Calculated properties

monoclinic KNiS₂ in C2/c, #15 by DFT-PBE -> minimum interatomic distance 2.166 angstrom
orthorhombic NbPS in Immm, #71, (001)-oriented surface, t_film = 17.8 Å by DFT (LDA) (remark: doubtful: it includes the strain energy of another functional's geometry) -> surface energy per unit area 1.5 J m-2
monoclinic Ge₂Si₂TiV in C2, #5 by SevenNet-0 (machine-learned potential) -> formation enthalpy -0.4 eV per atom
tetragonal ReSTe in I-4m2, #119, neutral Re monovacancy, 24-atom cell, chemical potentials of the pure elements by DFT-PBE -> energy of formation 2.2 eV
trigonal GaInP₂ in P3m1, #156, neutral P-on-In antisite defect, 36-site supercell by DFT-HSE06 -> calculated electronic gap between occupied and empty levels 0.719 eV
HfTiO4 in C2/m, (110) surface, 7.2 Å film by PBE+U -> calculated minimum direct band gap 3.868 eV
trigonal Mo₂Se₇TeW₂ in P3m1, #156, neutral W-on-Mo antisite defect (next to 3 Se and 3 Te), 36-site supercell by PBE+D3(BJ) -> mean outward displacement of first-shell atoms from the defect site 0.006 angstrom, maximum host-atom displacement 0.007 angstrom
trigonal NiPtSi in P3m1, #156 by PET-OMat-S (machine-learned potential) -> average volume per atom 14 A^3/atom